Calculated properties

one-shot HSE06 on r²SCAN+rVV10 orbitals and geometries run on substrate-free Hf0.5Zr0.5O2 film 6 cation layers thick, cut parallel to the (100) plane of the non-polar Pbcn crystal, indexed on a 4.9 × 5.7 × 5.2 Å cell, Hf and Zr in alternate planes, in-plane lattice relaxed, with areas as cut, bare (remark: not checked against measurements) finished: specific surface energy (mean of both faces) = 1.8 J m⁻², relative energy ΔE referenced to monoclinic P21/c bulk = 634.0 meV per cation, energy of the parent bulk crystal relative to the bulk monoclinic (P21/c) phase = 82.2 meV per cation
PBEsol on r²SCAN+rVV10 geometries run on vacuum-separated HfO2 (100) slab containing 8 cation planes and constructed from the tetragonal structure (space group P42/nmc), Miller indices referred to a 3.6 × 3.6 × 5.2 Å cell, 3 HCl adsorbed per 37 Å² surface cell on each side (remark: not checked against measurements) finished: specific surface energy (mean of both faces, relative to the crystal and free HCl at 0 K) = -0.4 J m⁻², total energy referenced to the bulk monoclinic (P21/c) crystal and isolated HCl molecules at T = 0 K = 12.9 meV per cation, energy of the parent bulk crystal relative to the bulk monoclinic (P21/c) phase = 134.8 meV per cation
one-shot HSE06 on r²SCAN+rVV10 orbitals and geometries run on vacuum-separated ZrO2 (100) slab containing 8 cation planes and constructed from the tetragonal structure (space group P42/nmc), clean (1×2) slab, indexed to a 3.6 Å × 3.6 Å × 5.2 Å cell (remark: not checked against measurements; it may have no barrier to the lower form; only metastable) finished: specific surface energy (mean of both faces) = 1.5 J m⁻², relative energy ΔE referenced to monoclinic P21/c bulk = 522.7 meV per cation
one-shot HSE06 on r²SCAN+rVV10 orbitals and geometries run on free-standing (0001) film of 6 cation layers cut from layered hexagonal (P63/mmc) GaN, Miller indices referred to a 3.3 × 3.3 × 4.7 Å cell, clean surface (remark: not checked against measurements) finished: specific surface energy (mean of both faces) = 0.3 J m⁻², ΔE vs. bulk WZ (P63mc) = 557.8 meV per cation, energy of the crystal that it was cut from relative to the bulk wurtzite (P63mc) phase = 494.8 meV per cation
r²SCAN+rVV10 run on substrate-free ultrathin film of anatase-type TiO2 (parent space group I41/amd, (001) orientation, 6 cation layers), in-plane cell optimized, areas taken as A0 (as cut), no surface passivation (remark: not checked against measurements) finished: specific surface energy (mean of both faces) = 1.1 J m⁻², magnitude of the vacuum-level step across the film = 0.00 eV
r²SCAN+rVV10 on rescaled PBEsol geometries run on cobalt silicide (CoSi2), (331) face, fluorite structure, unreconstructed, stoichiometric, vicinal to (111), terraces terminated by a complete Si-Co-Si trilayer, most stable edge termination in PBEsol at mid-range chemical potentials, lowest-coordinated atom 6-fold Co (remark: not checked against measurements) finished: specific surface energy = 2.2 J m⁻²
r²SCAN+rVV10//rev-vdW-DF2 run on rhodium silicide (Rh2Si) (space group Pnma), (012) face, outer planes as cut: Si/Rh/Rh/Rh2 at depths of 0.0/0.2/0.3/0.9 Å, axes: 5.5 × 3.9 × 7.4 Å (remark: not checked against measurements) finished: specific surface energy = 2.6 J m⁻²
r²SCAN+rVV10 on rescaled PBEsol geometries run on Cu (space group Fm-3m), (210) face, stepped surface with (110) terraces, unreconstructed (remark: not checked against measurements) finished: specific surface energy = 2.2 J m⁻²; vs experiment: Cu (Fm-3m): mean surface energy = 1.67 J/m² (near melting point)
r²SCAN+rVV10 on rescaled PBEsol geometries run on Ni-Al compound NiAl (space group Pm-3m), (301) face, off-axis (100) (Al termination), non-reconstructed, step termination of lowest PBEsol energy at midpoint μ, min. coordination 8 at Al, aluminum deficiency of 0.5 atoms/period after accounting for bulk and terraces (remark: not checked against measurements) finished: specific surface energy (chemical potentials midway between the pure elements' limits) = 2.3 J m⁻²
r²SCAN on r²SCAN+rVV10 geometries run on a free-standing (100) film of 6 cation layers cut from rutile (P42/mnm) SnO2, 2×1 cell, with 2 HF taken up on each face per 30 Å² cell (remark: not checked against measurements) finished: specific surface energy (mean of both faces, relative to the crystal and free HF at 0 K) = -0.6 J m⁻², energy above the bulk rutile polymorph (P42/mnm) plus free HF at 0 K = -192.5 meV per cation, ΔE per adsorbed HF with respect to the clean film (negative when adsorption is favored) = -1.955 eV
one-shot HSE06 on r²SCAN+rVV10 orbitals and geometries run on a free-standing (100) film of 6 cation layers cut from θ (C2/m) Al2O3, indexed on a 11.8 × 2.9 × 5.6 Å cell, 2×1 cell, with 2 H2O taken up on each face per 33 Å² cell (remark: the same calculation in r2SCAN+rVV10 missed its lab check) finished: specific surface energy (mean of both faces, relative to the crystal and free H2O at 0 K) = 0.1 J m⁻², ΔE per adsorbed H2O with respect to the clean film (negative when adsorption is favored) = -0.595 eV